compound & space group & theory & volume [Å³ per atom] \\
\hline
trigonal SnSbSe2S2 & #164 & r2SCAN+rVV10 & 24.8 \\